First-principles data

| compound | space group | case | experiment | theory | remark | result |
|---|---|---|---|---|---|---|
| potassium thallium chloride (KTlCl₄) | I4₁/a, tetragonal | under biaxial strain of +1.5% in the (100) plane | - | DFT (PBEsol) | - | computed smallest direct gap 2.294 eV |
| iron iodide (FeI₄) | I-42m, tetragonal | - | - | DFT (LDA) | - | volume 33.2 Å³ per atom |
| W₄Se₃Te₅ | Cm, monoclinic | - | - | r2SCAN+rVV10 | - | density 9.257 g/cm³; mean distance to the nearest neighbour 2.614 Å; lattice constant a 28.55 Å; lattice constant b 3.454 Å; lattice constant c 5.977 Å; β of the conventional cell 101.5 ° |
| AgPd₄Sn intermetallic | F-43m, cubic | - | - | SevenNet-l3i5 (machine-learned potential) | - | lowest optical phonon at the zone centre (negative if imaginary) -74.97 cm⁻¹ |
| Fe₂CoPd₃Ni₂ intermetallic | R3m, rhombohedral | pressurized to 3 GPa | - | DFT (r2SCAN) | - | change in volume -1.538 % |
| manganese cobalt indium nitride (Mn₂CoInN) | P4/mmm, tetragonal | under biaxial strain of -2% in the (001) plane | - | LDA+SOC | - | net magnetic moment 0.53 μB per atom |
| V₂CoGa intermetallic | Ama2, orthorhombic | - | - | AM05 | doubtful: it includes the strain energy of another functional's geometry | formation energy -0.26 eV per atom |
| CoCu₃ intermetallic | Pmmn, orthorhombic | - | - | DFT (PBEsol) | not the ground state | volume 11.1 Å³ per atom |
| C54 TiGe2 | Fddd | +3% uniaxial strain along [100], other dimensions held | unstrained TiGe2 (Fddd): band gap = 0 eV (metallic, no gap) | DFT (LDA) | - | computed band gap 0.00 eV |
| OsS2Br12 | C2/m | - | - | r2SCAN+rVV10 | - | largest spin moment on one atom 1.492 μB |
| ScVTa2O8 | P2 | -1.5% biaxial strain in the (001) plane | - | PBEsol+DMFT | - | largest lasting moment of a d shell in the paramagnet 1.943 μB; largest instantaneous moment of a d shell 2.141 μB |
| CdZn3O4 | R-3m | -1% biaxial strain in the (0001) plane | - | DFT (r2SCAN) | - | median energy of the optical transitions 7.773 eV; energy relative to the unstrained cell 2.234 meV/atom; mean in-plane stress, positive in tension -3.181 GPa |